DFT results

Calculations on Li₆Ir₂O₇ [C2/m] with r2SCAN meta-GGA yield a shear modulus of 26 GPa and a Young modulus of 68 GPa.